Computed values

Crystal	Space group	System	Theory	Remark	ΔE_f [eV]
FeCo2PtNi4	P-4m2	neutral Pt(Fe), vs. pure elements, 32 atoms/cell	PET-OMat-S (machine-learned potential)	-	-0.02
Ba2OI2	Ibam	neutral V(I), vs. pure elements, 30 atoms/cell	DFT-LDA	-	4.01
Ga2AsSb	P3m1	neutral Ga(As), vs. pure elements, 36 atoms/cell	PET-OMat-S (machine-learned potential)	-	1.32
Mg2CdZnO4	P4mm	neutral Mg(Cd), vs. pure elements, 32 atoms/cell	GGA-PBE	-	-3.85
Ba2SrTi3O9	Pm	neutral O vacancy (site 1 of 9), 30-atom cell, from the pure elements	SevenNet-l3i5 (machine-learned potential)	-	5.19
InGa3Te2S2	P3m1	neutral S(Te) (site 1 of 2), vs. pure elements, 32 atoms/cell	MACE-MPA-0 (machine-learned potential)	doubtful: it includes the strain energy of another functional's geometry	-0.70
double perovskite Ba2LiOsO6	-	neutral H(i), vs. pure elements, 30 atoms/cell	DFT-LDA	-	-0.57
bcc Fe	Im-3m	neutral H(i), vs. pure elements, 32 atoms/cell	MACE-MPA-0 (machine-learned potential)	-	0.40